Calculations on the gas-phase abstraction Al(CH3)2Cl + CF3 → Al(CH2)(CH3)Cl + CHF3 with transition-state theory with Eckart tunneling on ωB97M-V//ωB97X-D3(BJ) yield a log10(k_∞/k_coll) at 100 °C of -9.0, a log10(k_∞/k_coll) at 200 °C of -8.4, a log10(k_∞/k_coll) at 300 °C of -7.9 and a log10(k_∞/k_coll) at 400 °C of -7.5.